First-principles data

MgK₂S₂ (#72) was studied in HSE06, where its calculated Eg equals 3.9 eV. Within r2SCAN+rVV10, Ga₂Ti₂N (#164) is found to have a volume of 13 Å3/atom. Na7Bi2Nb5O21 (R3) was studied in r2SCAN, where its formation energy from the elements equals -2.3 eV/atom. PdCs₂S (#194) was studied in r2SCAN, where its theoretical density equals 4.75 g/cc and its cohesion energy equals 2.82 eV/atom. Within HSE06, as a correction to r2SCAN+rVV10, the GaInSeS₂ (0001) surface (#164) (remark: about 1.9 eV more on a face of like energy) is found to have a HSE06 ionisation potential (IP) for the lowest-energy facet of 5.72 eV and a HSE06 electron affinity of 3.68 eV. Rb6In2NHS5 (P1) was studied in r2SCAN+rVV10, where its shear modulus equals 9 GPa and its Young's modulus equals 23 GPa. Within r2SCAN, the (100) surface of InGa3As4 (P-43m) is found to have a surface formation energy of 0.8 J m⁻². Tc₃P (#82) was studied in r2SCAN, where its theoretical density equals 10.01 g/cc, its signed distance to the hull of all other phases (positive above) equals -20 meV atom⁻¹, its cohesion energy equals 5.91 eV/atom and its DOS(EF) equals 0.92 per eV per atom. the Hf₉Sc₄S₂₄ (021) surface (#12) was studied in r2SCAN+rVV10, where its surface formation energy equals 0.6 J m⁻². Within QSGW, Tl3ScIn2Se6 (C2/m) is found to have a calculated Eg of 0.8 eV. TiZnCu₂O₄ (#10) was studied in r2SCAN, where its volume equals 11 Å3/atom. Ce4AlSi3O16 (P-4m2) was studied in r2SCAN, where its shear modulus equals 58 GPa and its Young's modulus equals 156 GPa. Al₂YBO₆ (#14) was studied in an estimate of Ce³⁺'s light (r2SCAN+U ΔSCF and a learned potential's force constants, scaled to measurement), where its estimated photon energy of 5d → 4f emission from trivalent cerium equals 2.95 eV. Ba₄Al₆O₁₄ (#42) was studied in HSE06, where its calculated Eg^dir equals 4.36 eV. AlGa₂InHg₂S₈ (#12) was studied in HSE06+D3, where its magnetization M equals 0.0 Bohr magnetons per atom. Within r2SCAN, Cr₄C₃ (#221) is found to have a theoretical density of 5.95 g/cc, a signed distance to the hull of all other phases (positive above) of 176 meV atom⁻¹, a cohesion energy of 5.08 eV/atom and a DOS(EF) of 0.49 per eV per atom. The (0001) surface of WPt3 (P-3m1) (slab: large) was studied in r2SCAN, where its DFT-r2SCAN adsorption energy of atomic hydrogen equals -0.52 eV, its OH adsorption energy (r2SCAN) equals 1.16 eV and its r2SCAN adsorption energy of H relative to that of OH equals -1.68 eV. Within r2SCAN, the Ru₂Pb₂O₇ (211) surface (#227) is found to have a work function φ of 5.2 eV. W35C37 (Amm2) was studied in r2SCAN, where its volume equals 10 Å3/atom. Within r2SCAN, Hᵢ in Be₂CuPt (#4) (remark: in a cell of 16 atoms) is found to have an Eb of one added H atom of -0.56 eV and a relaxation volume Ω_rel of an interstitial hydrogen atom of 3.3 Å3. Sn₁₆NiMg₁₄SiP₃₂ (#1) was studied in r2SCANh, where its volume equals 24 Å3/atom. Within r2SCAN+rVV10, the AgLi₂AsS₄ (101) surface (#82) (remark: may be polar) is found to have a surface formation energy of 0.6 J m⁻². NiMg₄O₅ (#40) was studied in r2SCAN+U, where its largest atom-resolved magnetic moment equals 1.67 μB, its μ_0M_s equals 0.00 T and its energy of the lowest non-ferromagnetic order relative to the ferromagnetic state equals -61 meV per magnetic atom. Within r2SCAN, Pd₅GeTe₂ (#139) is found to have a theoretical density of 9.08 g/cc, a cohesion energy of 3.98 eV/atom and a DOS(EF) of 0.378 per eV per atom.